With SCAN0, we obtain for ordered In<sub>0.2</sub>Ga<sub>0.8</sub>N (space group #8) (at 6 GPa) a computed bandgap energy of 3.27 eV. In experiments on In0.2Ga0.8N (alloy, P63mc), the band gap is 2.4 eV (film, 298 K, n-type, corrected for Fermi energy using interpolated electron mass, resonant Raman scattering).

With SOGGA11, we obtain for C<sub>3</sub>HfNb<sub>2</sub>W (space group #160) (at 3 GPa) a mean atomic volume of 12.5 Å3/atom.

Calculations on Ta<sub>4</sub>Ti<sub>5</sub>V (space group #123) with r²SCAN+rVV10 yield a near-Fermi-level density of states (DOS, window half-width ≈ 0.2 eV) of 1.867 states/eV per atom.

Calculations on CrTa<sub>3</sub>Zr<sub>2</sub> (space group #166) (+1.2% uniaxial strain along [1-100]) with DFT-r2SCAN yield a reflectance (589 nm) of 58.41 %, a refractive index n (λ = 589 nm) of 3.796, an extinction coefficient at 589 nm of 3.675, a refractive index n (λ = 193 nm) of 1.550 and an extinction coefficient at 193 nm of 2.579.

With SOGGA, we obtain for NiPdSn<sub>4</sub> (space group #123) (+2.25% uniaxial strain along [001], other dimensions held) a computed bandgap energy of 0.00 eV.

Calculations on C<sub>3</sub>H<sub>20</sub>N<sub>4</sub>Te<sub>10</sub> (space group #42) with HSE06+D3 yield a ρ<sub>calc</sub> of 3.192 g/cc, a mean nearest-neighbor separation of 1.438 Å, a cell parameter a of 8.866 Å, a unit-cell parameter b of 22.23 Å, a cell length c of 14.66 Å and an avg. 1NN shell distance (Te site) of 1.929 Å.

Calculations on S<sub>5</sub>Zr (space group #63) with r²SCAN+D3(BJ) yield a refractive index n (λ = 589 nm) of 2.888, a refractive index n (λ = 193 nm) of 1.854 and an extinction coefficient at 193 nm of 2.002.

Calculations on Y2IrCo3 (space group R-3m) with DFT-r2SCAN yield a formation energy of -0.38 eV per atom.

Calculations on NO<sub>2</sub>ScZr (space group #24) with DFT-r2SCAN yield a mean atomic volume of 12.5 Å3/atom.

With PBEsol+SOC, we obtain for CIrMgNiRu (space group #47) a near-Fermi-level density of states (DOS, window half-width ≈ 0.2 eV) of 0.857 states/eV per atom.

Calculations on O<sub>6</sub>Pb<sub>2</sub>TaZr (space group #225) with SevenNet-l3i5 (machine-learned potential) (remark: without LO-TO splitting) yield a highest-frequency Γ mode without LO–TO splitting of 754 1/cm.

Calculations on Au<sub>2</sub>I<sub>4</sub>KTl (space group #23) (-3.6% biaxial strain in the (010) plane) with LAK yield a computed bandgap energy of 3.04 eV.

With DFT-PBEsol, we obtain for AgHg<sub>2</sub>MgTe<sub>4</sub> (space group #40) (remark: without LO-TO splitting) a highest-frequency Γ mode without LO–TO splitting of 247 1/cm.

With DFT-PBEsol, we obtain for C<sub>4</sub>WZr<sub>4</sub> (space group #87) a lowest zone-center optical phonon frequency (negative if imaginary) of 153.1 1/cm.

Calculations on a 2D sheet of C<sub>12</sub>Li with DFT-r2SCAN yield a near-Fermi-level density of states (DOS, window half-width ≈ 0.2 eV) of 0.161 states/eV per atom.

With DFT-PBEsol, we obtain for VGeO4 (space group I-4) a near-Fermi-level density of states (DOS, window half-width ≈ 0.2 eV) of 0.441 states/eV per atom, a spin polarisation in the vicinity of the Fermi level of 99.97 %, an isotropic shear modulus μ (Hill approximation) of 10.57 GPa, a Young's modulus (Voigt–Reuss–Hill average) of 26.21 GPa, a second-order elastic constant C<sub>11</sub> of 36.24 GPa and a second-order elastic constant C<sub>12</sub> of -5.50 GPa.

With B3PW91, we obtain for Mg3Zn3S5Se (space group P1) a computed bandgap energy of 4.01 eV.

With MACE-MPA-0 (machine-learned potential), we obtain for Cr3NbHf2N6 (space group P3m1) a formation energy of -0.99 eV per atom.

With MACE-MPA-0 (machine-learned potential), we obtain for CNNb<sub>2</sub>V<sub>2</sub> (space group #156) a second-order elastic constant C<sub>44</sub> of 68.69 GPa, a polycrystalline Poisson's ratio ν (Hill average) of 0.343, a polycrystalline longitudinal sound velocity of 7.216 km s⁻¹, a v<sub>t</sub> (polycrystal) of 3.530 km s⁻¹ and a θ<sub>D</sub>^el of 511.1 K.

With GAM, we obtain for HfMoPdTi (space group #99) a lowest zone-center optical phonon frequency (negative if imaginary) of 121.7 1/cm.

With DFT-r2SCAN, we obtain for FO<sub>2</sub>SeTl (space group #11) a mean atomic volume of 19.6 Å3/atom.

With PBEsol+D3, we obtain for SnAl2O4 (space group Cmcm) a conduction-band effective mass of 0.54 m_0.

With rev-vdW-DF2, we obtain for Hf<sub>2</sub>MoSe<sub>6</sub> (space group #12) a mean atomic volume of 23.6 Å3/atom.

With r²SCAN+rVV10, we obtain for Se<sub>2</sub>Te<sub>4</sub>Ti<sub>2</sub>Zr (space group #156) (-1.6% biaxial strain in the (0001) plane) a cell parameter a of 3.664 Å, a cell length c of 21.05 Å, a ρ<sub>calc</sub> of 5.802 g/cc, a mean nearest-neighbor separation of 2.752 Å, a minimum first-shell coordination distance d<sub>min</sub> of Ti of 2.621 Å and a maximum first-shell bond length around titanium of 2.771 Å.